r²SCAN gives an O atom (bonded to 1 Ga and 2 Zn at 1.87 to 1.92 Å) in amorphous InGaZnO₄ quenched at 270 K/ps (pristine, quenched model 8) (remark: such values missed their lab check; a learned potential made the glass) a quadrupole coupling C_Q of ¹⁷O of 3.32 MHz and a field-gradient asymmetry η of 0.15.